DFT results

We ran r²SCAN on LaMgAgZn (F4̄3m, cubic) and found that its mean Bader basin volume (La) is 23.2 Å³, its mean Bader basin volume (Mg) is 8.6 Å³, its mean Bader basin volume (Ag) is 31.2 Å³ and its mean Bader basin volume (Zn) is 28.2 Å³.
When (H₃O)In(HPO₃)₂ (P6₃mc, hexagonal) is calculated with r2SCAN+rVV10 shifted to the HSE06 gap, the refractive index at 589 nm (across c) is 1.63 and the refractive index at 589 nm (along c) is 1.59.
We ran r²SCAN on Zr₄GaC₂P (P6̄m2, hexagonal) and found that its mean Bader charge (Zr) is 1.76 e, its mean Bader charge (Ga) is -1.14 e, its mean Bader charge (C) is -2.16 e and its mean Bader charge (P) is -1.57 e.
When Sc₆Co₂Si (Immm, orthorhombic) is calculated with r²SCAN, the nearest neighbours (Co–Co) is 2.17 Å, the nearest neighbours (Sc–Co) is 2.47 Å and the nearest neighbours (Sc–Si) is 2.77 Å.
When K3MnCl7 (P4/mbm) is calculated with HSE, the sizes of the largest moments within atomic spheres (Mn) is 3.15 μB.
We ran r²SCAN on ScGa7N8 (Cm) and found that its mean electron effective mass is 0.21 m_e.
We ran r²SCAN on MgMoRu₂ (Fm3̄m, cubic) and found that its nearest neighbours (Mg–Ru) is 2.66 Å and its nearest neighbours (Mo–Ru) is 2.66 Å.
When CaY₂Au₄In (R3̄m, rhombohedral) is calculated with r²SCAN, the interband ε2 (3 eV) is 8.3 and the interband ε2 (5 eV) is 5.3.
We ran r²SCAN on V₂MoCr₈ (C2/m, monoclinic) and found that its elastic constant (C46) is 1.3 GPa.
We ran r²SCAN on half-Heusler VFeSb and found that its log moment slope with log volume is 5.56 and its hydrostatic bulk modulus is 61.9 GPa.
We ran HSE on LaInGeS₄ (P2₁, monoclinic) and found that its computed least direct gap is 2.36 eV and its computed band gap with spin-orbit coupling is 2.16 eV.
We ran r²SCAN on Pd₂Ag₃Au (Cmmm, orthorhombic) and found that its mean Bader charge (Pd) is -0.12 e, its mean Bader charge (Ag) is 0.17 e and its mean Bader charge (Au) is -0.26 e.